Computed values

We ran r²SCAN on rhombohedral Pt₈MgCa₃ in R3̄m, rhombohedral and found that its formation energy is -0.81 eV per atom.

When Sr2Pt4As2P in I-4m2 is calculated with r²SCAN, the formation energy is -0.97 eV per atom.

When rhombohedral Zr₅C₃N₂ in R3̄m, rhombohedral is calculated with r²SCAN+rVV10, the formation energy is -1.48 eV per atom.

When monoclinic ZnCu₂GeSeS₃ in Cm, monoclinic is calculated with r²SCAN, the formation energy is -0.53 eV per atom.

When AgAlGeSe4 in I-4 is calculated with r²SCAN+rVV10, the formation energy is -0.54 eV per atom.

We ran optB86b-vdW on rhombohedral In₃Se₄ in R3̄m, rhombohedral and found that its formation energy is -0.43 eV per atom.

When Cu6ZnGa3 in P21/m is calculated with r²SCAN, the formation energy is -0.09 eV per atom.

When rhombohedral PrH₂I in R3̄m, rhombohedral is calculated with r²SCAN+rVV10, the formation energy is -1.07 eV per atom.

We ran r²SCAN on monoclinic RhNi₄Nb in Cm, monoclinic and found that its formation energy is -0.18 eV per atom.

When monoclinic Sn₇PtAg₁₆Te₁₆Se₈ in Pm, monoclinic is calculated with r²SCAN+rVV10, the formation energy is -0.13 eV per atom.

We ran PBEsol on orthorhombic GaNb₄C₂ in Cmcm, orthorhombic and found that its formation energy is -0.57 eV per atom.

When tetragonal TaScGe in P4/nmm, tetragonal (nonmagnetic calculation) is calculated with r²SCAN, the formation energy is -0.66 eV per atom.